DFT results

H_i^{×} in NiVSrAs2 (I-4m2, no. 119) (relative to the pure elements, supercell of 25 atoms) was studied in r2SCAN+rVV10 (remark: doubtful: it includes the strain energy of another functional's geometry), where its formation enthalpy equals 0.37 eV.

Within DFT (PBEsol), a neutral N interstitial in Ga5AlN6 (C222) (24-atom cell, from the pure elements) is found to have a formation enthalpy of 4.61 eV.

Sc_Se^{×} (5-fold site) in Sc3Y3MgSe8 (R-3m, no. 166) (relative to the pure elements, supercell of 30 atoms) was studied in r2SCAN meta-GGA, where its formation enthalpy equals 4.15 eV.

F_i^{×} in HfGaCr3Se8 (R3m, no. 160) (relative to the pure elements, supercell of 26 atoms) was studied in DFT (PBEsol), where its formation enthalpy equals -1.21 eV.

Vac_Ge^{×} (site 2 of 2) in Co2GeSi (R3, no. 146) (relative to the pure elements, supercell of 32 atoms) was studied in MACE-MPA-0+D3(BJ) (machine-learned potential), where its formation enthalpy equals 1.57 eV.

Vac_Rh^{×} in GaRh2CaGe (I4mm, no. 107) (relative to the pure elements, supercell of 25 atoms) was studied in DFT (PBEsol), where its formation enthalpy equals 2.00 eV.

Se_i^{×} in Ti5NaSe8 (C2/m, no. 12) (relative to the pure elements, supercell of 28 atoms) was studied in PET-OMAD-S (machine-learned potential), where its formation enthalpy equals 1.31 eV.

A neutral W vacancy in TaNbW2S8 (P-6m2) (48-atom cell, from the pure elements) was studied in TM (remark: doubtful: it includes the strain energy of another functional's geometry), where its formation enthalpy equals 6.33 eV.

Vac_W^{×} in Cr4WHf (F-43m, no. 216) (relative to the pure elements, supercell of 24 atoms) was studied in DFT-LDA, where its formation enthalpy equals 4.29 eV.

Mo_V^{×} in Mo4VGe3 (C2/c, no. 15) (relative to the pure elements, supercell of 32 atoms) was studied in DFT (PBEsol), where its formation enthalpy equals 0.47 eV.

Within r2SCAN meta-GGA, neutral antisite vanadium on the Ga sublattice in GaMnV (I4mm, no. 107) (relative to the pure elements, supercell of 27 atoms) is found to have a formation enthalpy of -0.42 eV.

A neutral Sc vacancy in ScIn (P4/mmm) (32-atom cell, Sc-rich) was studied in HSE06 hybrid DFT (remark: doubtful: it includes the strain energy of another functional's geometry), where its formation enthalpy equals 1.28 eV.

Vac_Li^{×} in AlLiRb2H6 (P-3m1, no. 164) (relative to the pure elements, supercell of 60 atoms) was studied in BEEF-vdW (remark: doubtful: it includes the strain energy of another functional's geometry), where its formation enthalpy equals 2.87 eV.

Within r2SCAN meta-GGA, Vac_Sc^{×} in CsCl-type PdSc (supercell of 32 atoms, under scandium-rich conditions) is found to have a formation enthalpy of 2.27 eV.

Within WC, La_Ga^{×} (site 1 of 4) in Ga5Au3La2 (P-4m2, no. 115) (relative to the pure elements, supercell of 30 atoms) (remark: doubtful: it includes the strain energy of another functional's geometry) is found to have a formation enthalpy of -0.07 eV.

N_i^{×} in InNi6V (P4/mmm, no. 123) (relative to the pure elements, supercell of 32 atoms) was studied in DFT-LDA (remark: doubtful: it includes the strain energy of another functional's geometry), where its formation enthalpy equals -0.70 eV.

Within rev-vdW-DF2, a neutral Ba vacancy (10-fold site) in Ba2Cd2Sb3 (C2/m) (28-atom cell, from the pure elements) (remark: doubtful: it includes the strain energy of another functional's geometry) is found to have a formation enthalpy of 3.92 eV.

Within HSE06 hybrid DFT, B_i^{×} in Al3Cu4Ag (Pmma, no. 51) (relative to the pure elements, supercell of 32 atoms) (remark: doubtful: it includes the strain energy of another functional's geometry) is found to have a formation enthalpy of 2.93 eV.

Within DFT (PBEsol), a neutral Ba interstitial in Ba5Ga5Sn (P-6m2) (33-atom cell, from the pure elements) is found to have a formation enthalpy of 2.03 eV.

Within PBEsol+D3, Vac_Cl^{×} in tetragonal BiOCl (P4/nmm, no. 129) (relative to the pure elements, supercell of 24 atoms) (remark: doubtful: it includes the strain energy of another functional's geometry) is found to have a formation enthalpy of 3.58 eV.

A neutral S vacancy (site 8 of 8) in MgZn3S4 (P3m1) (48-atom cell, from the pure elements) was studied in r2SCAN meta-GGA (remark: doubtful: it includes the strain energy of another functional's geometry), where its formation enthalpy equals 4.03 eV.

Within PET-OMat-S (machine-learned potential), a neutral Au vacancy in Y2AuZn (P4/mmm) (32-atom cell, from the pure elements) is found to have a formation enthalpy of 2.26 eV.

A neutral Sb-on-P antisite in Sc4C2SbP (P-6m2) (32-atom cell, from the pure elements) was studied in DFT (PBEsol), where its formation enthalpy equals 1.09 eV.

Within AM05, Cl_i^{×} in VCaRbCl6 (P312, no. 149) (relative to the pure elements, supercell of 27 atoms) (remark: doubtful: it includes the strain energy of another functional's geometry) is found to have a formation enthalpy of -0.67 eV.

Vac_W^{×} in Al3W (Pmm2, no. 25) (supercell of 32 atoms, under tungsten-rich conditions) was studied in DFT (PBEsol), where its formation enthalpy equals 1.34 eV.

A neutral Al vacancy (site 2 of 3) in Fe4CoAl5 (P4/mmm) (40-atom cell, from the pure elements) was studied in r2SCAN meta-GGA, where its formation enthalpy equals 2.23 eV.

Vac_Ge^{×} (8-fold site) in Zr5Ge4 (P63/mcm, no. 193) (supercell of 36 atoms, under zirconium-rich conditions) was studied in PET-OMat-S (machine-learned potential), where its formation enthalpy equals -0.89 eV.

Al_Pd^{×} in Al4PdIr3La2 (P-4m2, no. 115) (relative to the pure elements, supercell of 40 atoms) was studied in r2SCAN meta-GGA, where its formation enthalpy equals 1.27 eV.

Vac_In^{×} (site 3 of 3) in Ga5In3TeSe7 (P3m1, no. 156) (relative to the pure elements, supercell of 48 atoms) was studied in BEEF-vdW (remark: doubtful: it includes the strain energy of another functional's geometry), where its formation enthalpy equals 1.68 eV.

Within r2SCAN+rVV10, Vac_S^{×} (site 1 of 4) in MoNbZr2S8 (Imm2, no. 44) (relative to the pure elements, supercell of 24 atoms) is found to have a formation enthalpy of 3.04 eV.

Within r2SCAN meta-GGA, Y_Te^{×} (site 1 of 2) in IrY4Te3 (Cmmm, no. 65) (relative to the pure elements, supercell of 32 atoms) is found to have a formation enthalpy of 5.44 eV.

Within r2SCAN+D3(BJ)-ATM, Mg_La^{×} in Cu2LaMg6 (P4/mmm, no. 123) (relative to the pure elements, supercell of 72 atoms) is found to have a formation enthalpy of 1.46 eV.